DFT results

PBEsol on r2SCAN geometries predicts that Si diffusing by the vacancy mechanism in tetragonal IrO2 [P42/mnm] (on the Ir sublattice, in a pair with one Ir vacancy) (remark: the same calculation in r2SCAN missed its lab check) has an extrinsic diffusion activation energy (fixed vacancy concentration) of 4.17 eV.
PBEsol on r2SCAN geometries predicts that Rh diffusing by the vacancy mechanism in tetragonal Ti2N [P42/mnm] (on the Ti sublattice, in a pair with one Ti vacancy) (remark: the same calculation in r2SCAN missed its lab check) has an extrinsic diffusion activation energy (fixed vacancy concentration) of 1.75 eV.
RPBE on r2SCAN geometries predicts that Os diffusing by the vacancy mechanism in hexagonal Ti5Si3 [P63/mcm] (on the Ti sublattice, in a pair with one Ti vacancy) (remark: the same calculation in r2SCAN missed its lab check) has an extrinsic diffusion activation energy (fixed vacancy concentration) of 2.85 eV.
RPBE on r2SCAN geometries gives Co diffusing by the vacancy mechanism in orthorhombic TiSi2 [Fddd] (starting from Co_Si + V_Si, lowest-energy pair with Co moved to the Ti site, axes a < b < c) (remark: the same calculation in r2SCAN missed its lab check; an upper bound) an extrinsic diffusion activation energy (fixed vacancy concentration) of 0.31 eV.
optB86b-vdW on r2SCAN geometries gives Ge diffusing by the vacancy mechanism in hexagonal ZrB2 [P6/mmm] (on the Zr sublattice, in a pair with one Zr vacancy) (remark: the same calculation in r2SCAN missed its lab check; may not be converged with the cell's size) an extrinsic diffusion activation energy (fixed vacancy concentration) of 3.83 eV.
optB86b-vdW on r2SCAN geometries gives Nb diffusing by the vacancy mechanism in hexagonal VN [P-6m2] (on the V sublattice, in a pair with one V vacancy) (remark: the same calculation in r2SCAN missed its lab check) an extrinsic diffusion activation energy (fixed vacancy concentration) of 2.38 eV.
DFT-r2SCAN gives Ge diffusing by the vacancy mechanism in cubic NbC [Fm-3m] (on the C sublattice, in a pair with one C vacancy) (remark: this method missed its lab check) an extrinsic diffusion activation energy (fixed vacancy concentration) of 3.29 eV.
RPBE on r2SCAN geometries predicts that Pt diffusing by the vacancy mechanism in hexagonal Ti3SiC2 [P63/mmc] (on the Si sublattice, in a pair with one Si vacancy) (remark: the same calculation in r2SCAN missed its lab check) has an extrinsic diffusion activation energy (fixed vacancy concentration) of 0.63 eV.